{"compound": "BaGeN2", "space_group": "No. 129", "method": "MS1", "heat of formation [eV per atom]": -0.29}
{"compound": "Y4PSb3", "space_group": "No. 65", "method": "PET-OMat-S (machine-learned potential)", "heat of formation [eV per atom]": -1.25}
{"compound": "Mg2Zn2HfSnO8", "space_group": "No. 12", "method": "LDA", "remark": "doubtful: it includes the strain energy of another functional's geometry", "heat of formation [eV per atom]": -2.64}
{"compound": "Ag5AuO4", "space_group": "No. 12", "method": "SevenNet-l3i5 (machine-learned potential)", "remark": "doubtful: it relaxed to a cell whose proportions differ from the given one's by over 8%", "heat of formation [eV per atom]": -0.02}
{"compound": "YAgSi", "space_group": "No. 189", "method": "PBEsol", "heat of formation [eV per atom]": -0.68}
{"compound": "LaIrP", "space_group": "No. 109", "method": "r2SCAN", "heat of formation [eV per atom]": -1.33}
{"compound": "Ag2HfBr4Cl2", "space_group": "No. 12", "method": "r²SCAN+rVV10", "heat of formation [eV per atom]": -1.35}
{"compound": "Rb2CuAuC4", "space_group": "No. 47", "method": "MS1", "heat of formation [eV per atom]": 0.21}
{"compound": "BaLaV2O5", "space_group": "P4/mmm", "method": "PBEsol", "remark": "doubtful", "heat of formation [eV per atom]": -2.73}
{"compound": "Hf4CN2", "space_group": "No. 139", "method": "r²SCAN+SOC", "heat of formation [eV per atom]": -1.43}
{"compound": "Rb2BaThSe4", "space_group": "No. 10", "method": "r2SCAN", "heat of formation [eV per atom]": -1.97}
{"compound": "Zn2SnO4", "space_group": "No. 74", "method": "r²SCAN+D3(BJ)", "heat of formation [eV per atom]": -1.61}
{"compound": "Li2AuCuTe2", "space_group": "P-6m2", "method": "MACE-MPA-0 (machine-learned potential)", "heat of formation [eV per atom]": -0.43}
{"compound": "Ir6Cd3Al2Ga", "space_group": "Cmmm", "method": "LDA", "remark": "doubtful: it includes the strain energy of another functional's geometry", "heat of formation [eV per atom]": -0.30}
{"compound": "Ni5PdB6", "space_group": "Cm", "method": "PET-OMat-S (machine-learned potential)", "heat of formation [eV per atom]": -0.05}
{"compound": "Cs2InAs", "space_group": "Amm2", "method": "r2SCAN", "heat of formation [eV per atom]": -0.47}
{"compound": "Ta2MnRu", "space_group": "Fm-3m", "method": "revTPSS", "heat of formation [eV per atom]": -0.27}
{"compound": "Hf4W", "space_group": "No. 87", "method": "r2SCAN", "heat of formation [eV per atom]": 0.08}
{"compound": "BaSbAuTe3", "space_group": "P21/m", "method": "PBEsol", "heat of formation [eV per atom]": -0.63}
{"compound": "WS3", "space_group": "No. 74", "method": "revTPSS", "remark": "doubtful: it includes the strain energy of another functional's geometry", "heat of formation [eV per atom]": -0.16}
{"compound": "CdZnSeTe", "space_group": "No. 9", "method": "HSE06", "heat of formation [eV per atom]": -0.70}
{"compound": "TaMoSi2As2", "space_group": "No. 99", "method": "MS-PBEl", "heat of formation [eV per atom]": -0.36}
{"compound": "Lu3C2", "space_group": "No. 164", "method": "rev-vdW-DF2", "heat of formation [eV per atom]": -0.43}
{"compound": "Sc4S4TeSe", "space_group": "No. 12", "method": "LDA", "remark": "doubtful: it includes the strain energy of another functional's geometry", "heat of formation [eV per atom]": -1.84}
{"compound": "Ga5AlN2Sb4", "space_group": "No. 156", "method": "r2SCAN", "heat of formation [eV per atom]": 0.11}
{"compound": "Na2YInO4", "space_group": "P2/m", "method": "PBEsol", "heat of formation [eV per atom]": -2.25}
{"compound": "Ti4PdAg3", "space_group": "No. 123", "method": "vdW-DF3-opt1", "heat of formation [eV per atom]": -0.10}
{"compound": "Ag3SbO4", "space_group": "No. 161", "method": "r2SCAN", "heat of formation [eV per atom]": -0.64}
{"compound": "CaSrGaSi", "space_group": "No. 38", "method": "mBEEF", "remark": "doubtful: it includes the strain energy of another functional's geometry", "heat of formation [eV per atom]": -0.48}
{"compound": "Zr3S2Se4", "space_group": "P3m1", "method": "rVV10", "heat of formation [eV per atom]": -1.44}
{"compound": "Hf2PtS4Se2", "space_group": "P3m1", "method": "LDA", "heat of formation [eV per atom]": -1.22}
{"compound": "YZnIn5", "space_group": "No. 123", "method": "LDA", "heat of formation [eV per atom]": -0.23}